Formula	Symmetry	Case	Theory	Remark	Result
monoclinic gallia	-	Ti-N pair (Ti_Ga–N_O), charge 0, at a 3-fold site of O and a 6-fold site of Ga, Cs symmetry, atom: the defect's N, with 1 Ti and 2 Ga as neighbours	r²SCAN	-	Einstein frequency along the stiffest axis (all other atoms fixed) 850 cm⁻¹; middle principal Einstein frequency of the atom with the rest of the lattice held fixed 719 cm⁻¹; ν̃_E (softest axis, all other atoms fixed) 349 cm⁻¹
α-aluminium oxide	#167	interstitial Ta (Ta_i), total magnetic moment 2 μB for q = -1 and 1 μB for q = -2, metastable configuration at q = -1	HSE	one charge is never the lowest (negative U); such values missed their lab check	relaxation energy in charge state -1, from the equilibrium geometry of charge state -2 1.20 eV; dimensionless Huang–Rhys coupling constant S for the defect relaxing in charge state -1 from its charge -2 geometry 23; effective phonon energy at charge -1, -1/-2 configuration coordinate 42 meV; relaxation energy in charge state -2, from the equilibrium geometry of charge state -1 1.17 eV; dimensionless Huang–Rhys coupling constant S for the defect relaxing in charge state -2 from its charge -1 geometry 23; effective phonon energy at charge -2, -1/-2 configuration coordinate 41 meV
β phase of the c(4×4) reconstruction of clean AlAs(001)	-	reaction H2S(g) → SH* + H* (dissociative adsorption) at the two atoms of one dimer (bare As and bare As), central dimer of the block, 1.28 nm² supercell	rev-vdW-DF2//r2SCAN+rVV10	r2SCAN+rVV10 missed its lab check on barriers	ΔE‡ relative to the adsorbed reactants 1.21 eV; energy of the activated complex with the isolated reactants taken as zero 1.01 eV; activation energy of the backward reaction 0.24 eV; effective activation barrier E_eff (maximum height of any state above any preceding state) 1.21 eV
F-terminated amorphous SiO2 (4.1 F nm⁻²)	-	O atom (bonded to O and Si of the surface) of adsorbed atomic O, coverage 0.69 × 10¹⁴ cm⁻²	r2SCAN ΔSCF on r2SCAN+rVV10 geometries	its lab check passed, but had no case like this; one small patch, and a learned potential made the glass; the surface is metastable, as it has a lower form; a bond of the surface opens; less sure, as electrons probably drifted into a level that the hole pulls down	BE(O 1s) relative to E_vac of the surface prior to adsorption (single-line experimental calibration) 539.72 eV; O 1s relative binding energy (substrate line set to zero) 0.92 eV; core-hole screening contribution to the O 1s BE shift relative to the substrate signal -0.36 eV